| Formula | Symmetry | Functional | Remark | Energy relative to the P-31m order [meV/atom] |
|---|---|---|---|---|
| CoNiCl6 | R-3m | MACE-MPA-0 (machine-learned potential) | doubtful: it includes the strain energy of another functional's geometry | -2.508 |